Formula	Symmetry	Theory	Shear modulus [GPa]	E-modulus [GPa]	experiment
Nb2AlB6	P6/mmm, No. 191	r²SCAN+rVV10	165	406	-
BiScS3	P21/m, No. 11	r²SCAN+D4	19	49	-
CaCu2Si	P63/mmc	r2SCAN	43.9	110	-
CoAl2O4 spinel	-	r²SCAN+U	100	260	Young's modulus = 285 GPa (ceramic, 298 K, extrapolated to zero porosity)
MgSc2O4	Imma, No. 74	r²SCAN+rVV10	66	174	-
RbZn4P3	P4/mmm	r²SCAN+rVV10	28	70	-
Ti6VIr5	Cmmm, No. 65	r2SCAN	88	233	-
Ta3O7F	Cmmm, No. 65	r2SCAN	128	330	-
Zn2InGaO5	P63/mmc, No. 194	r2SCAN	57	154	-
CaCd4Te5	I-4m2, No. 119	r²SCAN+rVV10	5	15	-
AgAsS	Pnma, No. 62	r2SCAN	13	36	-
AgAu7	Fm-3m	r2SCAN	14	40	-
B19 MoIr	Pmma	r2SCAN	182	462	-
Sc2SiCl2	R-3m, No. 166	r²SCAN+D4	14	36	-
Y3RhO6	R-3, No. 148	r2SCAN	53	141	-
Mg2MnF6	P-31m, No. 162	r²SCAN+U	44	113	-
PrBi	Fm-3m, No. 225	r²SCAN+rVV10	33	83	-
La2Ni2Si	Immm, No. 71	r²SCAN+rVV10	23	62	-
W3Al	Pm-3n, No. 223	r2SCAN	155	389	-
β-K2SO4-type Ba2SiO4	-	r²SCAN+rVV10	42	108	-
Ni6ZnSn	Fm-3m	r2SCAN	85	221	-
LiCu4FeO8	F-43m	r²SCAN+U	66	174	-
Sn3WO6	P1	r2SCAN	7	16	-
Rb4Ni3F10	I4/mmm, No. 139	r²SCAN+U	31	80	-
orthorhombic Sc2W3O12	-	r2SCAN	25	61	-
La4As3S	Cmmm	r²SCAN+rVV10	45	113	-
Y4BiTe3	I4/mmm, No. 139	r²SCAN+D4	31	80	-
CaV2(AsO4)2F2	C2, No. 5	r²SCAN+U	41	106	-
Sc2TiO5	Cmc21	r²SCAN+rVV10	71	187	-
SrPd5	P6/mmm, No. 191	r2SCAN	50	131	-
LiGd2RuO6	P21/c, No. 14	r2SCAN	67	173	-
Hf3ZrN4	R-3m, No. 166	r2SCAN	164	412	-